| Crystal | Case | Functional | Remark | Enthalpic barrier at 298 K from infinitely separated reactants along the singlet reaction path [kJ/mol] |
|---|---|---|---|---|
| gas-phase reaction between W(CH3)6 and SiCl2 yielding the insertion product W(SiCl2CH3)(CH3)5 | - | r2SCAN-D4//ωB97X-D3(BJ) (ωB97X-V for some structures) | the same calculation in ωB97M-V missed its lab check on activation energies | -9.9 |
| the gas-phase oxidative addition Rh(hfac)(CO)2 + CH3OH → RhH(CH3O)(hfac)(CO)2 | hfac: hexafluoroacetylacetonate | PW6B95-D3(BJ)//ωB97X-D3(BJ) | the same calculation in ωB97M-V missed its lab check on activation energies | 179.7 |
| homogeneous gas reaction in which BCl(CH2CH3)2 and Zn(C2H5)2 swap ligands to yield B(CH2CH3)3 and Zn(C2H5)Cl | - | PBE0-D3(BJ)//ωB97X-D3(BJ) | not checked against measurements | 0.8 |
| gas-phase formation of MoO2(SiCl3)I and HI from MoO2I2 and SiHCl3 by silylation | - | ωB97M-V//ωB97X-D3(BJ) | not checked against measurements | 166.7 |
| homogeneous gas-phase protolytic reaction between Nb(CH3O)5 and HCl producing Nb(CH3O)4Cl and CH3OH | - | PW6B95-D3(BJ)//ωB97X-D3(BJ) | the same calculation in ωB97M-V missed its lab check on activation energies | -23.3 |
| homogeneous gas-phase protolytic reaction between TaBr3I2 and HI producing TaBr2I3 and HBr | - | ωB97M-V//ωB97X-D3(BJ) | this method missed its lab check on activation energies | 29.1 |
| the gas-phase protolysis WOF3I + HI → WOF2I2 + HF | - | ωB97M-V//ωB97X-D3(BJ) | this method missed its lab check on activation energies | 52.3 |
| gas-phase protolysis Mo(N(CH3)2)4 + (CH3)3CNH2 → Mo((CH3)3CNH)(N(CH3)2)3 + HN(CH3)2 | - | PBE0-D3(BJ)//ωB97X-D3(BJ) | the same calculation in ωB97M-V missed its lab check on activation energies; part of the path wasn't followed, so the barrier may be higher | 73.8 |